r2SCAN meta-GGA predicts that a Zn atom (bonded to 4 O; 3.88 Å from the defect) at an O vacancy with one H 2.2 Å away (charge -1; as H on metal; the missing O was bonded to 1 Ga and 3 Zn; the metals nearest to the vacant site are Zn at 1.5 Å, Zn at 1.9 Å, Zn at 2.1 Å, Ga at 2.3 Å and Ga at 3.4 Å) in amorphous Ga-Zn oxide (Ga:Zn = 1:1) (remark: such values missed their lab check; a learned potential made the glass; the structure isn't a minimum in HSE06; metals trap two of the electrons) has a ⁶⁷Zn quadrupole coupling constant (C_Q) of 14.4 MHz and an EFG tensor asymmetry of 0.28.
B2GP-PLYP-D3(BJ)//ωB97X-D3(BJ) gives the gas-phase dissociative electron attachment e⁻ + P(NH2)(OtBu)2 → P(NH2)(OtBu)⁻ + OtBu (remark: not checked against measurements) a thermochemical reaction threshold ΔE(0 K) of 3.43 eV.
HSE06 hybrid DFT gives interstitial hydrogen near the interface between amorphous La2O3 and the underlying amorphous HfO2 (charge-dependent bonding (+1: 1 La + 1 O, -1: 3 La), 5.3 Å within a-La2O3 from interface 2) (remark: one site in one model; the H stays a proton, with its electrons on the stack's own atoms; this method missed its lab check) an isotropic HFCC (139La) of the atom with the largest spin population, charge state 0 of 429.6 MHz.
r²SCAN+rVV10 predicts that a freestanding HfO2 membrane with (100) faces and 6 cation layers, derived from the centrosymmetric Pbcn polymorph (Miller indices referred to a 4.9 × 5.7 × 5.2 Å cell, under -1.5% biaxial strain, clean surfaces) (remark: not checked against measurements; it may have no barrier to the lower form; only metastable) has a surface energy (mean of both faces, relative to the equally strained crystal) of 2.5 J m⁻², an excess energy over the strain-free bulk monoclinic polymorph (P21/c) of 873.0 meV per cation, an excess energy over the most stable geometry identified for the same slab of 115 meV per cation and an absolute value of the vacuum-level discontinuity across the film of 0.00 eV.
r²SCAN+rVV10 gives Sr single atom + V_Se(top) + V_Se(bottom), same column, in free-standing 1H-MoSe2 monolayer (at the top of the penetration barrier) a sheet distortion energy (E_dist) of 4.50 eV.
PBE0-D3(BJ)/SMD//B3LYP-D4 with no outer waters gives the aqueous conversion of [La(C2H4NO2)(OH)(H2O)7]⁺ (tricapped trigonal prismatic, singlet, ligand bound by 1 carboxyl O) to [La(C2H4NO2)(OH)(H2O)6]⁺ (dodecahedral, singlet, ligand bound by 1 carboxyl O) (balanced by liquid water; ligand, in any protonation state: glycinate) (remark: not checked against measurements) a standard-state Gibbs free energy change (25 °C) of -3.9 kJ/mol.
r2SCAN meta-GGA gives vacancy-mediated migration of Zn in hexagonal tungsten carbide WC (P-6m2) (substitutional on the C site, paired with V_C) a QTAIM (Bader) net atomic charge of Zn at the saddle point of -0.45 e, a m_Zn at the TS of 0 Bohr magnetons, a relaxation volume at the saddle point of 11.0 Å³, a closest Zn-W contact in the saddle-point configuration of 2.30 Å and a closest Zn-C contact in the saddle-point configuration of 2.86 Å.
r²SCAN on r²SCAN+rVV10 geometries predicts that the reaction Ge-Se + H2 → Ge-H + H-Se of one molecule with one Ge-Se bond in GeSe in the amorphous state (one typical 2.38 Å bond, attacked Ge coordination: 2 Se + 2 Ge, leaving Se coordination: 2 Ge, angle at leaving Se: 105°) (remark: the same calculation in r2SCAN+rVV10 missed its lab check on reaction energies; a learned potential made the glass) has a net reaction energy E_rxn (reference: molecule in vacuum and empty glass matrix, negative values favorable) of 1.41 eV.
DFT (PBEsol) predicts that Cd-substituted perovskite SrZrO3 (1 Cd on Sr sites per 8 formula units) (relaxed cell with no stress, space-group Pm) (remark: not checked against measurements) has a wavenumber of the lowest-lying optic mode at the Brillouin-zone centre (40-atom cell, no LO–TO splitting) of 60 1/cm and a highest zone-centre optical phonon frequency in the 40-atom cell without LO-TO splitting of 778 1/cm.
r2SCAN meta-GGA predicts that monoclinic (P21/c) ZrO2 with Sc on 6.25% of the cation sites and H on 3.12% of the anion sites (stress-free, one quasi-random Zr30Sc2O62H2 cell) (remark: not checked against measurements) has a calculated VBM–CBM gap (counting any defect levels) of 4.3 eV.
LAK on r²SCAN geometries gives a Ga atom (bonded to 6 O; to 5 O without the defect; 3.22 Å from the defect) at interstitial H (charge -1; as H on metal; nearest metals Ga at 1.5 Å, Ga at 2.5 Å, Ga at 2.8 Å, Ga at 3.2 Å and Ga at 3.4 Å) in Ga2O3 in the amorphous state (remark: such values missed their lab check; a learned potential made the glass; usually not the lowest form at this charge) a ⁷¹Ga quadrupolar coupling constant C_Q of 6.9 MHz.
PBEsol on r²SCAN geometries predicts that vacancy-mediated migration of Co in tetragonal molybdenum silicide MoSi2 (I4/mmm) (substitutional on the Si site, paired with V_Si) (remark: the same calculation in r2SCAN missed its lab check; may not be converged with the cell's size; an upper bound) has an extrinsic diffusion activation energy (fixed vacancy concentration) of 0.54 eV.
PBE0-D3(BJ) on r²SCAN+rVV10 geometries gives one NO molecule in amorphous Si28B24N54C8H10 cell representing SiBCN with 8 at.% H (at the bottleneck of one simulation cell, centered 1.73 Å from the nearest atom of the unperturbed glass, shortest guest–host contact O···H 2.03 Å) (remark: not checked against measurements; the glass is a bond-switching model; the search can miss sites where the gas takes an electron or reacts; for the intact gas, which may also react with the glass; what the saddle joins is unconfirmed; the barrier is only a lower bound for its path; the top is approximate, as no saddle converged) a gas permeation barrier, taken as the maximum insertion energy along the easiest path through the glass with respect to the free gas of 0.28 eV and an overall diffusion barrier along the optimal minimum-energy path (MEP) through the glass, referenced to the lowest-energy site of 0.69 eV.
ωB97M-V/SMD//B3LYP-D4 predicts that the reaction of Si(OH)3-OH with HF in water that breaks the Si-O bond (4 added explicit waters, c(etchant) = 1 mol/L, along the associative path) (remark: this method missed its lab check) has a gas-phase electronic energy component of the Gibbs free energy of activation at 25 °C of -21.6 kJ/mol, a continuum solvation term of the activation Gibbs energy ΔG‡ at 25 °C of 9.5 kJ/mol, a ΔZPE‡ at 25 °C of 15.3 kJ/mol, a ΔH‡_thermal (25 °C, excl. ZPE) of -4.4 kJ/mol and an entropy term (-TΔS) of the free energy barrier at 25 °C of 61.6 kJ/mol.
HISS + one-dimensional multiphonon theory with HSE06 coupling predicts that interstitial C (C_i) in zinc-blende GaAs (F-43m) (spin magnetic moments of 1 and 2 μB in charge states +1 and 0, respectively, metastable in charge state +1) (remark: the spin is unsure; such values missed their lab check badly, and real capture can be far faster) has a hole-capture cross section of the 0 charge state at 300 K, direct multiphonon process of 6.2e-15 cm².
r²SCAN+rVV10 gives a 2D SnSiSSe sheet with the SnS prototype structure, Si and S on the upper face and Sn and Se on the lower face (in a form that is relaxed from a start with the two planes slid opposite ways, and the metals close together between the chalcogens, on the polar form's lattice) (remark: not checked against measurements; the gap closes away from the polar form, so it's sensitive to the k-mesh) a total energy with respect to the polar structure of -260.07 meV per 4-atom cell.